The point defect Sc(Cd) in cinnabar-type CdTe (1 in 12) was studied in LDA (remark: doubtful: it includes the strain energy of another functional's geometry), where its substitution energy equals -0.87 eV.
Within DD-PBE0, Mg6ZrS8 (I4/mmm) is found to have a theoretical widest band gap in the vicinity of the Fermi level of 3.083 eV and a theoretical E_LUMO − E_HOMO of 3.083 eV.
The point defect V(Pd)^{×} (next to 2 Pd) in Sr3Pd3Si (P-1) (28-atom cell, from the pure elements) was studied in HSE06 (remark: doubtful: it includes the strain energy of another functional's geometry), where its ΔEf equals 1.51 eV.
Sc6AgTe2 (P-62m) was studied in PBEsol, where its theoretical band gap Eg equals 0.00 eV.
Within PBEsol+DMFT, Zr3Rh2AuAl3 (P-62m) is found to have a largest persistent d-electron local moment in the paramagnet of 0.035 μB and an instantaneous d-shell moment (maximum over sites) of 1.221 μB.
The (010) surface of FeCoSi (Pnma) (3.7 Å film) was studied in PBEsol+SOC, where its surface formation energy equals 2.30 J m⁻².
Nb5Ru (P4/mmm) was studied in HISS, where its near-Fermi-level density of states (DOS, window half-width ≈ 0.2 eV) equals 0.624 states/eV per atom.
Within rMS-RPBEl, Sn substituting for Zn (site 1 of 3) in Ca2Zn4InGa3 (C222) (1 in 12) (remark: doubtful: it includes the strain energy of another functional's geometry) is found to have a substitution energy of 0.00 eV.
The point defect N(O) (site 3 of 4) in Rb4CuSi2O7 (P-1) (1 in 14) was studied in LDA (remark: doubtful: the moment doesn't fit the electron count, so bands are partly filled on this k-mesh), where its net μ_spin per cell equals 2.809 μB and its max. atomic spin moment ms equals 0.754 μB.
Within vdW-DF-cx, KSO4 (P-1) is found to have a theoretical band gap Eg of 3.52 eV.
Within PBEsol, Zr2NbVO8F2 (Cm) is found to have a mean atomic volume of 14.0 Å3/atom.
Pd5Se (P-1) was studied in PBEsol, where its theoretical band gap Eg equals 0.00 eV.
Within HISS, the point defect P(Au)^{×} in La2Pd3AuP4 (P-4m2) (40-atom cell) is found to have a near-Fermi-level density of states (DOS, window half-width ≈ 0.4 eV) of 0.257 states/eV per atom.
Within r2SCAN+rVV10, a neutral H interstitial in Pb3Zn2S5 (C2/m) (30-atom cell, from the pure elements) (remark: doubtful: it includes the strain energy of another functional's geometry) is found to have a ΔEf of 0.93 eV.
Within SCAN, the (11-20) surface of InGaAlAs3 (P3m1) (10.3 Å film) is found to have an E_vac − E_CBM of 4.13 eV.
The (111) surface of L12 VPd3 (8.9 Å film) was studied in PBEsol (remark: doubtful: the cell isn't fully relaxed), where its net spin moment equals 0.19 Bohr magnetons per atom.